First-principles data

Compound  Symmetry  Theory  Interband transition threshold [eV]  Solar absorptivity of the opaque material [%]  Fraction of daylight transmitted by a 10-nm-thick film [%]  Width of the photon-energy range with hyperbolic dispersion [eV]  Average interband ε₂ between 800 and 2500 nm
SrMgSn  P63mc  r2SCAN meta-GGA  1.08  48  15  0.00  3.6
rhombohedral Mg9Si5  No. 167  r2SCAN meta-GGA  0.38  41  9  0.00  8.9